Simulation summary

Q: What does B3LYP-D4/C-PCM give for the 2nd intermediate of Al-P scission in AlP wet etching (etchant HBr, water solvent, cluster model AlCl2(H2O)-PH2) (3 further explicit waters, etchant at 1 mol/L, its parts already together, a path on which the metal first binds the new group; at this point: with the bond whole and a new group other than water on the metal)?
A: The interatomic distance r(Al-P) for the bond to the departing group is 2.527 angstrom, the Al-Br bond length (entering group) is 2.592 angstrom and the bond angle between the newly attached and departing groups is 83 deg.